Computed values

Calculations on an unsupported 6-cation-layer ZrO₂ (010) slab cleaved from the antipolar Pbca phase (Miller indices referred to a 10.1 × 5.3 × 5.1 Å cell, 2 HF adsorbed per 51 Å² surface cell on each side) with PBEsol on r2SCAN+rVV10 geometries (remark: not checked against measurements; sensitive to the arrangement of H) yield a magnitude of the vacuum-level step across the film of 0.01 eV.

With PBEsol on r2SCAN+rVV10 geometries, we obtain for an unsupported (111) nanosheet comprising 5 cationic layers of c-HfO₂ (Fm-3m) (2 × (O → NH) per face per cell, cell area 44 Å²) (remark: not checked against measurements; the film left that phase as it relaxed, and what it became depends on the search; sensitive to the arrangement of H) a magnitude of the vacuum-level step across the film of 0.00 eV.